Within DFT (r2SCAN), a neutral Al-on-Rh antisite in IrRhAl2 (P4/mmm) (32-atom cell) is found to have a density of states within about 0.4 eV of the Fermi energy of 0.298 states/eV per atom.
Ge(Si) (4-fold site) in Co1 Ni1 Si4 (R-3m) (25% Ge) was studied in LDA (VWN), where its density of states within about 0.4 eV of the Fermi energy equals 0.222 states/eV per atom.
Ag substituting for Sn (site 2 of 2) in a sheet of CdSn3O4 (8.33% Ag) was studied in PBE+D3, where its density of states within about 0.4 eV of the Fermi energy equals 0.170 states/eV per atom.
Within DFT (PBEsol), PdCo2S4 (Fd-3m) is found to have a density of states within about 0.4 eV of the Fermi energy of 0.522 states/eV per atom.